Simulation summary

We ran r²SCAN on Al1 Y1 Zn3 (space group No. 107) and found that its perceptual lightness L* is 75, its colour parameter a* is -1, its b* is -2 and its chroma in the CIE L*a*b* colour space is 2. When In3 Mg12 Sn1 (space group No. 123) is calculated with r²SCAN, the perceptual lightness L* is 91, the colour parameter a* is 1, the b* is 0.00 and the chroma in the CIE L*a*b* colour space is 1.